r2SCAN+D3(BJ) predicts that Al2InGaTe2Se2 (space group Pm) has a ΔE_f of -0.5 eV/atom.
MS-PBEl gives Zr2Ta3Ge4 (space group P21/c) (remark: doubtful: it includes the strain energy of another functional's geometry) a ΔE_f of -0.7 eV/atom.
r2SCAN meta-GGA gives Pd5AuCu4 (space group Amm2) a ΔE_f of -0.1 eV/atom.
r2SCAN meta-GGA predicts that CsSnFBr2 (space group P21/m) has a ΔE_f of -1.9 eV/atom.
DFT (PBEsol) predicts that In5GaP2Sb4 (space group Cm) has a ΔE_f of -0.1 eV/atom.
r2SCAN meta-GGA gives Cs4LiAg3Ti2Te8 (space group C2) (remark: doubtful: it includes the strain energy of another functional's geometry) a ΔE_f of -1.0 eV/atom.
DFT-LDA predicts that MgHgTe2 (space group Pmn21) (remark: doubtful: it includes the strain energy of another functional's geometry) has a ΔE_f of -0.5 eV/atom.
r2SCAN meta-GGA gives Y2PdGa (space group Fm-3m) a ΔE_f of -0.8 eV/atom.